{"formula": "YRu2CP", "sg": "Cmcm", "case": "(100) surface, t_film = 3.7 Å", "xc": "HSE03", "calculated band gap [eV]": 0.0}
{"formula": "LuSc5Ru4Al2", "sg": "I4/mmm", "xc": "OFR2", "calculated band gap [eV]": 0.0}
{"formula": "ZrAuIn", "sg": "P63/mmc", "case": "(11-20) surface, 4.8 Å film", "xc": "r²SCAN", "calculated band gap [eV]": 0.0}
{"formula": "CoAu2Zn5", "sg": "I4/mmm", "case": "(100) surface, 7.9 Å film", "xc": "HSEsol", "calculated band gap [eV]": 0.0}
{"formula": "AgF", "sg": "P6_3/mmc", "experimental value": "AgF (rocksalt, Fm-3m): band gap 2.8 eV (indirect)", "xc": "r2SCAN+SOC", "calculated band gap [eV]": 0.2}
{"formula": "Zr2AlSi2", "sg": "C2/c", "case": "(010) surface, t_film = 7.8 Å", "xc": "PBEsol", "calculated band gap [eV]": 0.0}
{"formula": "Hf6Al2N", "sg": "Fm-3m", "case": "(111) surface, t_film = 15.0 Å", "xc": "HSE06", "calculated band gap [eV]": 0.0}
{"formula": "CdHg4SeTe4", "sg": "Imm2", "case": "(100) surface, t_film = 9.1 Å", "xc": "LDA", "calculated band gap [eV]": 0.7}
{"formula": "Y6LaSbO12", "sg": "R-3", "xc": "HSE06", "calculated band gap [eV]": 3.4}
{"formula": "CdZn2O3", "sg": "Cmc2_1", "xc": "r²SCAN", "calculated band gap [eV]": 0.7}
{"formula": "CoTi2S4", "sg": "C2/m", "case": "(001) surface, t_film = 15.3 Å", "xc": "HISS", "calculated band gap [eV]": 0.0}
{"formula": "CoAg3Cu2", "sg": "C2/m", "case": "(100) surface, t_film = 8.2 Å", "xc": "HSE12", "calculated band gap [eV]": 0.0}
{"formula": "Cd3ZnSTe3", "sg": "Amm2", "xc": "B3PW91", "calculated band gap [eV]": 1.2}
{"formula": "Zr4C3P", "sg": "R-3m", "xc": "HSE06", "calculated band gap [eV]": 0.0}
{"formula": "MnRhTe", "case": "slab cut parallel to the (110) plane, film thickness ~11 Å, plane indexed on the ordered lattice, Fe replacing the outermost Mn atoms", "xc": "PBEsol", "calculated band gap [eV]": 0.0}
{"formula": "Pt2NiSi4", "sg": "R-3m", "case": "(11-20) surface, 9.4 Å film", "xc": "HISS", "calculated band gap [eV]": 0.0}
{"formula": "ScPd5Ag2", "case": "(100) film, about 8 Å thick ({110} on the underlying tetragonal axes), with Zn for the outermost Ag", "xc": "HSE06", "calculated band gap [eV]": 0.0}
{"formula": "HgMoNi2", "sg": "P4/mmm", "xc": "PBEsol", "calculated band gap [eV]": 0.0}
{"formula": "Al2Se2Te", "sg": "I4_1md", "xc": "HSE06", "calculated band gap [eV]": 3.3}
{"formula": "Sr2Nb2O7", "sg": "C2/m", "experimental value": "Sr2Nb2O7 ((110) layered perovskite, Cmc21): band gap 4.1 eV", "xc": "HSE03", "calculated band gap [eV]": 5.4}
{"formula": "KNaZnO2", "sg": "C2/c", "case": "(010) surface, t_film = 9.6 Å", "xc": "SCAN+rVV10", "calculated band gap [eV]": 1.6}
{"formula": "K2HF", "sg": "R-3m", "xc": "HSE06", "calculated band gap [eV]": 4.7}
{"formula": "MgZrPdAg", "sg": "F-43m", "case": "(110) surface, t_film = 18.6 Å", "xc": "r2SCAN+SOC", "calculated band gap [eV]": 0.0}
{"formula": "WNi3Zn2", "sg": "P4/mmm", "case": "(110) surface, t_film = 11.3 Å", "xc": "PBEsol", "calculated band gap [eV]": 0.0}